When Cu4Hf2Se5S in Pm, #6 is calculated with DFT (PBEsol) (remark: doubtful: the gap is so narrow that the bands may be inverted), the directionally averaged hole effective mass (harmonic mean) is 0.337 mₑ.

When Cd3Zn2Se2Te3 in R3m, #160 ([1-100], [0001] shear strain component = +2.25%) is calculated with DFT (r2SCAN), the directionally averaged hole effective mass (harmonic mean) is 0.290 mₑ, the strain energy is 0.712 meV/atom and the tangential stress is 0.343 GPa.

We ran TASK on HfPtS4 in P1, #1 (pressurized to 3 GPa) and found that its directionally averaged hole effective mass (harmonic mean) is 0.948 mₑ.

When SrAg2C2O6 in P-3, #147 is calculated with MGGAC (remark: doubtful), the directionally averaged hole effective mass (harmonic mean) is 2.630 mₑ.

We ran DFT (r2SCAN) on Sr4GeS5 in I4/m (remark: doubtful) and found that its directionally averaged hole effective mass (harmonic mean) is 0.550 mₑ.

We ran DFT (LDA) on 1T-hafnium(IV) sulfide in P-3m1, #164 and found that its directionally averaged hole effective mass (harmonic mean) is 0.719 mₑ.

We ran r²SCAN+D3(BJ) on C6Br6 in P21/c (remark: doubtful) and found that its directionally averaged hole effective mass (harmonic mean) is 1.552 mₑ.

We ran optPBE-vdW on ZnInPTe in R3m, #160 (remark: doubtful: the gap is so narrow that the bands may be inverted) and found that its directionally averaged hole effective mass (harmonic mean) is 0.095 mₑ.

We ran r²SCAN+rVV10 on Ba5Se2I6 in C2/m, #12 (remark: doubtful) and found that its directionally averaged hole effective mass (harmonic mean) is 3.195 mₑ.

When arsenious oxide (As2O3) in R3m, #160 (-1% uniaxial strain parallel to [1-100]) is calculated with rVV10 (remark: doubtful: it relaxed to a cell whose proportions differ from the given one's by over 8%), the directionally averaged hole effective mass (harmonic mean) is 1.140 mₑ, the strain energy is 0.619 meV/atom and the applied uniaxial stress (σ > 0 for tension) is -1.096 GPa.

When Sr3ZnSb2O9 in P-3m1, #164 is calculated with DFT (r2SCAN) (remark: doubtful), the directionally averaged hole effective mass (harmonic mean) is 0.997 mₑ.

We ran DFT (r2SCAN) on LaAlF6 in Fm-3m, #225 (-1% uniaxial strain parallel to [110]) (remark: doubtful) and found that its directionally averaged hole effective mass (harmonic mean) is 5.803 mₑ.